Calculated properties

When CuMnO3 (space group P-1) is calculated with r²SCAN+U, the net magnetic moment is 0.40 μB/atom.

When Cs2AgU3Se8 (space group Cm) is calculated with r²SCAN+rVV10, the net magnetic moment is 0.08 μB/atom.

We ran r²SCAN on V4Pd5 (space group I4/mmm) and found that its net magnetic moment is 0.00 μB/atom.

When Cu3MnSe4 (space group P-43m) is calculated with r²SCAN, the net magnetic moment is 0.25 μB/atom.

We ran r²SCAN on Ba5Ru2O9Br2 (space group P63/mmc) and found that its net magnetic moment is 0.00 μB/atom.

We ran r²SCAN on Eu2Au3Al4Si2 (space group Cmmm) and found that its net magnetic moment is 0.00 μB/atom.

We ran r²SCAN on ordered Ba0.75Sr0.25Y2CuO5 (space group Pm) and found that its net magnetic moment is 0.00 μB/atom.

We ran r²SCAN+U on Ag2MnF5 (space group C2/c) and found that its net magnetic moment is 0.00 μB/atom.

We ran r²SCAN on Ba3ScTi2O9 (space group P-3m1) and found that its net magnetic moment is 0.07 μB/atom.

When ordered FeSb0.5As1.5 (space group Pm) is calculated with r²SCAN, the net magnetic moment is 0.15 μB/atom.

When Np2H2SeS (space group P-3m1) is calculated with r²SCAN, the net magnetic moment is 0.00 μB/atom.

We ran r²SCAN+U on MgFe(CO3)2 (space group P-1) and found that its net magnetic moment is 0.00 μB/atom.

When SrCoNbO5 (space group C2/c) is calculated with r²SCAN+U, the net magnetic moment is 0.00 μB/atom.

When Cu2MnTe3 (space group P2_1/m) is calculated with r²SCAN+rVV10, the net magnetic moment is 0.59 μB/atom.

When Co16Ni13 (space group I-43m) is calculated with r²SCAN, the net magnetic moment is 1.34 μB/atom.

When LiAgPuCl6 (space group P-31c) is calculated with r²SCAN+rVV10, the net magnetic moment is 0.44 μB/atom.

We ran r²SCAN on Fe2NiPd6 (space group Fmmm) and found that its net magnetic moment is 1.05 μB/atom.

We ran r²SCAN on AgCu2SiS4 (space group I-42m) and found that its net magnetic moment is 0.09 μB/atom.

We ran r²SCAN+U on Li3Cu4FeO8 (space group C2/m) and found that its net magnetic moment is 0.56 μB/atom.

We ran r²SCAN on A15 Ti3Hg (space group Pm-3n) and found that its net magnetic moment is 0.00 μB/atom.

When Ca2YNpO6 (space group R3) is calculated with r²SCAN, the net magnetic moment is 0.20 μB/atom.

We ran r²SCAN on Rb2MgMnH6 (space group P-3m1) and found that its net magnetic moment is 0.00 μB/atom.

When Rb2Cu(CO3)2 (space group C2/m) is calculated with r²SCAN, the net magnetic moment is 0.00 μB/atom.

When Tl2Fe(SeO3)2 (space group C2/m) is calculated with r²SCAN+U+rVV10, the net magnetic moment is 0.00 μB/atom.

When Ti2FeCoSb2 (space group R3m) is calculated with r²SCAN, the net magnetic moment is 0.17 μB/atom.

We ran r²SCAN on Cr2Rh3Ir3 (space group Pm) and found that its net magnetic moment is 0.00 μB/atom.

When Mg3Cr3O8 (space group R-3m) is calculated with r²SCAN+U, the net magnetic moment is 0.57 μB/atom.

When MoCrGa (space group I4mm) is calculated with r²SCAN, the net magnetic moment is 0.00 μB/atom.

We ran r²SCAN on Y2FeGe4 (space group Amm2) and found that its net magnetic moment is 0.00 μB/atom.

We ran r²SCAN on Co6Al5Ge (space group Cmmm) and found that its net magnetic moment is 0.00 μB/atom.

When Ce2H2I3Cl (space group P3m1) is calculated with r²SCAN+rVV10, the net magnetic moment is 0.00 μB/atom.

When UNF (space group P4/nmm) is calculated with r²SCAN, the net magnetic moment is 0.00 μB/atom.